Computed values

* Hf2Ag5 (I4/mmm): DFT (r2SCAN) spectral reflectance at 589 nm 60.05 %, real part of the complex refractive index at 589 nm 2.508, k (589 nm) 3.579, real part of the complex refractive index at 193 nm 1.119, k (193 nm) 1.622
* Mg₄MnPd₅ (P4/mmm): SevenNet-l3i5 (machine-learned potential) (remark: not the ground state) volume 16.0 Å3/atom
* Au₂AgZn (P4/mmm): DFT (r2SCAN) a-axis lattice constant 2.957 Å, lattice constant c 7.565 Å, density ρ 14.24 g/cc, mean nearest-neighbor separation 2.768 Å
* LaAu₄Sn₃ (P4/mmm): DFT (r2SCAN) density of states N(E) averaged over approximately E_F ± 0.2 eV 0.397 states/eV per atom
* MgPd5Sn (P4/mmm): HSEsol density of states N(E) averaged over approximately E_F ± 0.2 eV 0.367 states/eV per atom
* ZnY₂SiN₄ (I4̄2m), constrained to the ZnY₂GeN₄ lattice: evGW0@PBEsol computed E_g 1.48 eV
* BaSrLaTaO6 (Cm): DFT (r2SCAN) volume 15.7 Å3/atom
* Ta₆InBi (Pm3̄): DFT (LDA) (remark: doubtful: it includes the strain energy of another functional's geometry) ΔH_f 0.15 eV/atom
* Fe6PtPdIr2 (P4mm): DFT (r2SCAN) (remark: not the ground state; doubtful: it relaxed to a cell whose proportions differ from the given one's by over 8%) net spin moment 2.11 μ_B/atom
* C₂₄H₁₂Cl₆ (P1̄): r²SCAN+D3(BJ) (remark: doubtful: the cell isn't fully relaxed) computed E_g^dir 1.681 eV
* HfTi5C4 (P3m1): DFT-PBEsol density of states N(E) averaged over approximately E_F ± 0.2 eV 0.304 states/eV per atom
* Al₃Sb₂As (Cmcm): DFT (r2SCAN) density of states N(E) averaged over approximately E_F ± 0.4 eV 0.292 states/eV per atom
* HfTe (P4/nmm), +3.6% biaxial strain parallel to (001): r²SCAN+D3(BJ) a-axis lattice constant 3.836 Å, lattice constant c 6.882 Å, density ρ 10.04 g/cc, mean nearest-neighbor separation 2.973 Å, smallest first-neighbour distance of hafnium 2.973 Å, longest Hf bond length in the first coordination shell 3.238 Å
* InAs (P63mc), on the lattice of InSb: DFT (r2SCAN) Voigt–Reuss–Hill shear modulus 21.89 GPa, E_Hill 45.66 GPa, elastic constant C11 47.81 GPa, elastic constant C12 3.49 GPa, elastic constant C13 -0.91 GPa, elastic constant C33 50.87 GPa; vs experiment: unstrained InAs (F-43m): shear modulus = 28 GPa, Young's modulus = 74 GPa
* C₆H₁₁NSe₅ (P1): r²SCAN+D3(BJ) computed E_g 1.66 eV
* Nb₈Mo (I4/mmm): PBEsol+DMFT largest long-lived d-shell local moment in the paramagnetic state 0.134 μB, largest unscreened (instantaneous) d-shell local moment 1.752 μB, quasi-particle mass in units of the bare band mass 1.117
* IrPb (P63/mmc): rev-vdW-DF2 density of states N(E) averaged over approximately E_F ± 0.2 eV 0.488 states/eV per atom, average Fermi velocity 6.103 10⁵ m/s
* C₇H₈Se (P2₁), 2 GPa: r²SCAN+D3(BJ) (remark: without LO-TO splitting) highest optical phonon frequency at Γ 3229 cm-1
* PbZn₄SSe₄ (R3m): MACE-MPA-0 (machine-learned potential) frequency of the lowest Γ-point optical mode (negative values denote imaginary frequencies) -92.77 cm-1
* CoNiCu₄Al₄ (Cm): DFT (r2SCAN) a-axis lattice constant 11.58 Å, cell length b 4.009 Å, lattice constant c 6.668 Å, density ρ 6.153 g/cc, mean nearest-neighbor separation 2.401 Å, lattice parameter β (conventional cell) 123.3 °
* LiZrIrSn (F4̄3m): DFT (LDA) ΔH_f -0.82 eV/atom
* β-cristobalite SiO2 (I-42d), +1.2% biaxial strain in the (100) plane: PET-MAD-S 1.6 (machine-learned potential) E(ε) − E(0) 1.269 meV/atom, direction-averaged in-plane stress σ_ip (positive for tension) 1.196 GPa
* LuInSn₂ (P4/nmm): PET-OMAD-S (machine-learned potential) elastic constant C44 14.49 GPa, Poisson's ratio (Voigt–Reuss–Hill average) 0.369, longitudinal wave velocity of the polycrystalline aggregate 3.172 km s⁻¹, polycrystalline shear wave velocity 1.446 km s⁻¹, θ_D from elastic constants 168.1 K
* Au₃Hg₄ (I4/mmm): DFT (r2SCAN) density of states N(E) averaged over approximately E_F ± 0.2 eV 0.342 states/eV per atom